DFT results

MEAM (force field) gives Ni3Ti (space group Pmmn) a bulk modulus B of 145 GPa. PBEsol predicts that Cs3Nb2S11 (space group C2/c) has a bulk modulus B of 11 GPa. r2SCAN gives Ba4SbAsBr2 (space group I-4m2) (same cell size and shape as Sr4SbAsBr2) a bulk modulus B of 49 GPa. HSE06 predicts that GaMnPdHf (space group F-43m) has a bulk modulus B of 171 GPa. PET-MAD-S 1.6 (machine-learned potential) predicts that Zr4TiTaN6 (space group Amm2) has a bulk modulus B of 238 GPa. SevenNet-l3i5 (machine-learned potential) gives Co6Mn (space group C2/m) a bulk modulus B of 76 GPa. PET-MAD-S 1.6 (machine-learned potential) gives AgLaCaSSe2 (space group Cmcm) a bulk modulus B of 50 GPa. PET-MAD-S 1.6+D3(BJ) (machine-learned potential) predicts that HgAg2SiSeTe3 (space group Cm) has a bulk modulus B of 38 GPa. PET-OMat-S (machine-learned potential) predicts that MgSn3S4 (space group Pm-3m) has a bulk modulus B of 60 GPa. PET-OMat-S (machine-learned potential) predicts that Al5IrHf2 (space group C2/m) has a bulk modulus B of 120 GPa. PET-OMat-S (machine-learned potential) gives InNi6Sb (space group P4/mmm) a bulk modulus B of 168 GPa. HSE06 predicts that Mg4IrAuIn2 (space group P-6m2) has a bulk modulus B of 81 GPa. MACE-MPA-0 (machine-learned potential) gives Al5NiCu2Co2 (space group P-1) a bulk modulus B of 161 GPa. MACE-MPA-0 (machine-learned potential) predicts that La4PTe2S (space group P2/m) has a bulk modulus B of 58 GPa. PET-OMat-S (machine-learned potential) predicts that Sc2TeS (space group R-3m) has a bulk modulus B of 79 GPa. PET-OMAD-S+D3(BJ) (machine-learned potential) predicts that As2S2Se (space group R3m) has a bulk modulus B of 53 GPa.